Simulation summary

[PET-OMat-S (machine-learned potential)] RuPb₂TaO₆ (#225): lowest ω_opt(Γ) (< 0 if imaginary) = -97.67 cm⁻¹
[GGA-PBEsol] MgZnO2 (P3m1), +3% uniaxial strain along [0001], other dimensions held: lowest ω_opt(Γ) (< 0 if imaginary) = 129.2 cm⁻¹, relative permittivity ε_r (electronic contribution, averaged over directions) = 3.848
[CHGNet 0.3.0 (machine-learned potential)] MgGeO₂ (#156): lowest ω_opt(Γ) (< 0 if imaginary) = -166.2 cm⁻¹
[rVV10] AlB₂N₃ (#42), at 3 gigapascals: lowest ω_opt(Γ) (< 0 if imaginary) = -77.24 cm⁻¹
[MACE-MPA-0 (machine-learned potential)] cubic perovskite YAlO₃ (#221): lowest ω_opt(Γ) (< 0 if imaginary) = -47.17 cm⁻¹
[GGA-PBEsol] Al₃NO₃ (#166), +1% axial strain in the [0001] direction: lowest ω_opt(Γ) (< 0 if imaginary) = 218.5 cm⁻¹, relative permittivity ε_r (electronic contribution, averaged over directions) = 3.655
[GGA-PBEsol] ordered Mg₀.₇₅Zn₀.₂₅S (#12): lowest ω_opt(Γ) (< 0 if imaginary) = 90.78 cm⁻¹, relative permittivity ε_r (electronic contribution, averaged over directions) = 6.348, orientationally averaged refractive index in the long-wavelength limit = 2.519
[GGA-PBEsol] LaAlO₃ (#164): lowest ω_opt(Γ) (< 0 if imaginary) = -129.2 cm⁻¹, relative permittivity ε_r (electronic contribution, averaged over directions) = 4.949, orientationally averaged refractive index in the long-wavelength limit = 2.225, birefringence Δn (n_e − n_o) = -0.166 [expt.: LaAlO3 (phase not stated): electronic permittivity = 4, refractive index = 4.98 (at 299792 nm, at 1 THz)]